| Formula | Case | Functional | Remark | Result |
|---|---|---|---|---|
| Si(111):Cl (1 Cl per top Si) | etch step (*Si)3SiCl + MeOH(g) → (*Si)3Si(OCH3) + HCl(g) (MeOH replacing Cl), simulation box with 1.15 nm² in-plane area | RPBE//r2SCAN+rVV10 | r2SCAN+rVV10 missed its lab check on barriers | activation energy from the adsorbed state 2.51 eV; E(TS) − E(separated reactants) 2.60 eV; activation energy of the reverse reaction starting from the adsorbed products 2.33 eV; overall activation barrier including desorption (largest uphill energy difference from any state to a later one) 2.60 eV |
| NH$_{2}$/NH-terminated β-Si$_{3}$N$_{4}$(0001) (6.0 NH$_{2}$/nm², 6.0 NH/nm²) | etch step (*N)2SiF2 + H2S(g) → (*N)SiF2(SH) + *NH (H2S breaking the Si-N back bond; once the site has reacted with 1 HF; the site also has a dative bond to *NH2), simulation box with 1.50 nm² in-plane area | r2SCAN+rVV10 | this method missed its lab check on barriers | activation energy from the adsorbed state 2.94 eV; E(TS) − E(separated reactants) 2.52 eV; E$_{a}$ (reverse) 2.48 eV |